DFT results

cubic CaTiO3 in #221 by revTPSS -> median energy of the optical transitions 5.894 eV
LaYAu2O4 in P-6m2, 2 + 2 superlattice by PBEsol -> electron effective mass 0.50 electron masses
WPt2Co in #63 by PBEsol -> magnetic moment 0.10 μB per atom
TaV5 in #164 by PBEsol -> density of states within about 0.4 eV of the Fermi level 1.574 states/eV per atom
Zr4SeS in #12 by optPBE-vdW -> density of states within about 0.4 eV of the Fermi level 0.617 states/eV per atom
Zr2PtCo3Si2Ge2 in #25, 1 + 1 superlattice by r²SCAN -> formation energy -0.64 eV per atom
MnIr5 in #65 by MACE-MPA-0 (machine-learned potential) -> volume 14.2 Å³ per atom
NbSe2H in #160 by SevenNet-0+D3(BJ) (machine-learned potential) -> shear modulus (Hill average) 20.22 GPa, Young's modulus (Hill average) 55.62 GPa, elastic constant C11 172.0 GPa, elastic constant C12 126.7 GPa, elastic constant C13 28.10 GPa, elastic constant C33 74.89 GPa
SrIr2B2 in #70 by r²SCAN -> density of states within about 0.4 eV of the Fermi level 0.175 states/eV per atom
HfSSe, isolated sheet, two layers, parallel, Se over S by r2SCAN+D3(BJ) -> binding energy of the two layers 0.211 J/m²
TiSeHBr in R3m by PBEsol+DMFT -> computed band gap 1.08 eV
Ni2Pd2Si in Cmmm, 3 + 3 superlattice by PBEsol -> reflectance at 589 nm 57.64 %, refractive index at 589 nm 2.535, extinction coefficient at 589 nm 3.383, refractive index at 193 nm 1.267, extinction coefficient at 193 nm 1.725